Simulation summary

At the PBEsol level, Ca2Cd2AlAs [P-6, No. 174] (+0.5% (0001) biaxial strain) shows a unit-cell edge length a of 7.473 angstrom, a lattice constant c of 8.633 angstrom, a volumetric mass density of 4.855 g/cc, a mean NN distance of 2.880 angstrom, a minimum first-shell coordination distance d_min of Al of 2.740 angstrom and a longest Al–neighbour distance in the first coordination sphere of 3.153 angstrom.
At the PBE level, Co2ZrSi6 [P-3m1] (+2% biaxial strain in the (11-20) plane) shows a unit-cell edge length a of 3.728 angstrom, a lattice constant c of 11.47 angstrom, a volumetric mass density of 4.630 g/cc, a mean NN distance of 2.363 angstrom, a minimum first-shell coordination distance d_min of Zr of 2.776 angstrom and a longest Zr–neighbour distance in the first coordination sphere of 3.093 angstrom.
According to PBEsol, Sr2ZrTiO6 [Amm2, No. 38] (2 GPa) has a unit-cell edge length a of 7.915 angstrom, a lattice parameter b of 5.705 angstrom, a lattice constant c of 5.757 angstrom, a volumetric mass density of 5.243 g/cc, a mean NN distance of 2.060 angstrom and a minimum first-shell coordination distance d_min of Zr of 1.997 angstrom.
At the PBEsol level, SnSi2O6 [C2/c, No. 15] (-1% (100) biaxial strain) shows a unit-cell edge length a of 9.777 angstrom, a lattice parameter b of 8.852 angstrom, a lattice constant c of 5.324 angstrom, a volumetric mass density of 4.136 g/cc, a mean NN distance of 1.666 angstrom and a minimum first-shell coordination distance d_min of O of 1.607 angstrom.
According to r²SCAN+D3(BJ), SnMoS3Se [P3m1, No. 156] has a unit-cell edge length a of 3.410 angstrom, a lattice constant c of 12.33 angstrom, a volumetric mass density of 5.213 g/cc and a mean NN distance of 2.520 angstrom.
At the LDA level, SrFe2ZrO6 [P4/mmm] (at 3 GPa) shows a unit-cell edge length a of 3.643 angstrom, a lattice constant c of 7.339 angstrom, a volumetric mass density of 6.590 g/cc, a mean NN distance of 1.967 angstrom, a minimum first-shell coordination distance d_min of O of 1.824 angstrom and a longest O–neighbour distance in the first coordination sphere of 1.847 angstrom.
At the rev-vdW-DF2 level, Sn4Pb4C5Ge3 [P3m1] shows a unit-cell edge length a of 3.596 angstrom, a lattice constant c of 31.20 angstrom, a volumetric mass density of 7.517 g/cc and a mean NN distance of 2.436 angstrom.
According to PBEsol, Ti2PtZn [P4/mmm, No. 123] has a unit-cell edge length a of 3.199 angstrom, a lattice constant c of 5.902 angstrom, a volumetric mass density of 9.793 g/cc and a mean NN distance of 2.699 angstrom.
At the PBEsol level, La2CoSnO6 [P4/mmm] (at 3 GPa) shows a unit-cell edge length a of 3.917 angstrom, a lattice constant c of 7.884 angstrom, a volumetric mass density of 7.572 g/cc, a mean NN distance of 2.070 angstrom, a minimum first-shell coordination distance d_min of Co of 1.909 angstrom and a longest Co–neighbour distance in the first coordination sphere of 1.958 angstrom.
At the PBE+U level, Ni2VCr3O8 [Cm, No. 8] shows a unit-cell edge length a of 10.26 angstrom, a lattice parameter b of 6.059 angstrom, a lattice constant c of 6.047 angstrom and an angle between the a and c axes of the conventional cell of 125.8 degrees.
According to PBE, Ru2Al9 [P21/c, No. 14] (3 GPa) has a unit-cell edge length a of 6.274 angstrom, a lattice parameter b of 6.479 angstrom, a lattice constant c of 8.726 angstrom, a volumetric mass density of 4.191 g/cc, a mean NN distance of 2.506 angstrom and a minimum first-shell coordination distance d_min of Ru of 2.458 angstrom.
According to PBEsol, YGaAl2N4 [P-42m, No. 111] has a unit-cell edge length a of 4.601 angstrom, a lattice constant c of 4.679 angstrom, a volumetric mass density of 4.505 g/cc, a mean NN distance of 1.970 angstrom, a minimum first-shell coordination distance d_min of Ga of 1.999 angstrom and a longest Ga–neighbour distance in the first coordination sphere of 1.999 angstrom.